{"compound": "Pb2HfTiO6", "space_group": "R3m", "method": "r²SCAN0", "theoretical lowest direct band-gap energy E_dir [eV]": 5.321}